First-principles data

Crystal; Space group; Case; Functional; Remark; Result
hexagonal SbBN2; P-6m2; -; r²SCAN; doubtful: it includes the strain energy of another functional's geometry; enthalpy of formation 1.10 eV atom⁻¹
InGaS2; P-6m2; +3% uniaxial strain along [0001]; PBE+D3(BJ); -; mean lateral strain ε_lat -0.225 %
ZnO; -; +1.5% biaxial strain in the (0001) plane; PET-MAD-S 1.6 (machine-learned potential); -; "energy relative to the unstrained structure 3.791 meV per atom; average of the two in-plane principal stresses (tension taken as positive) 3.321 GPa"
tetragonal Li3Br2I; I4/mmm; -; MACE-MPA-0 (machine-learned potential); -; elastic stiffness coefficient c44 17.60 GPa